Calculated properties

[r2SCAN+rVV10] short-circuited WN(0001)/Al0.67Sc0.33N(0001)/WN(0001) capacitor with a wurtzite film and N-terminated electrodes, 8 cation planes thick, ordered alloy with zigzag chains of the rarer cation, NiAs-type WN strained to fit the film, abrupt single-domain model, at the interface that the polarization points toward (remark: not checked against measurements; an electrode reconstructed): distance from the film's outermost cations to the electrode's first plane = 1.91 Å, buckling of the electrode's first plane = 0.09 Å, Bader charge of the nearer half of the electrode = -5.98 e/nm², mean Bader charge of the film's outermost N = -2.18 e, greatest height of the film's N beyond its outermost cations = -0.52 Å